Simulation summary

[r²SCAN+D3(BJ)-ATM] ordered Hf₀.₂Ti₀.₈Te₂ [P3̄m1], neutral V_Te (site 5 of 5), 45-atom host supercell: density of states within about 0.4 eV of the Fermi level = 0.514 states/eV per atom